r²SCAN+rVV10 predicts that triclinic C26H42Si2 [P-1] has a CBM effective mass of 12.00 m₀.
r²SCAN+rVV10 predicts that triclinic C13H9BrN2 [P-1] has a CBM effective mass of 1.00 m₀.
r²SCAN+rVV10 predicts that monoclinic C4H9NO4S [Pc] has a CBM effective mass of 2.80 m₀.
r²SCAN+rVV10 predicts that monoclinic KTl3Pu2Se6 [C2/m] has a CBM effective mass of 18.00 m₀.
r²SCAN+rVV10 predicts that monoclinic C3HF6KO4S2 [C2/c] has a CBM effective mass of 2.60 m₀.
DFT (r2SCAN) predicts that trigonal GdPdSbO6 [P312] has a CBM effective mass of 2.50 m₀.
DFT (r2SCAN) predicts that tetragonal Ca2Ga2SiO6(OH)2 [I-42m] has a CBM effective mass of 0.47 m₀.
DFT (r2SCAN) predicts that orthorhombic PaVO4 [Cmmm] has a CBM effective mass of 3.40 m₀.
DFT (r2SCAN) predicts that Li3YNp2Se6 [C2/m] has a CBM effective mass of 0.37 m₀.
DFT (r2SCAN) gives monoclinic magnesium metaphosphate [C2/c] a CBM effective mass of 0.51 m₀.
DFT (r2SCAN) predicts that cubic ordered ZnTe0.125Se0.875 [F-43m] has a CBM effective mass of 0.13 m₀.
r²SCAN+rVV10 gives triclinic C13H11FeNO [P-1] a CBM effective mass of 8.90 m₀.